First-principles data

Task: estimate the TASK result for AsMgSbSi (I212121, no. 24).
Answer: hole mass (harmonic mean over directions) 0.273 m_e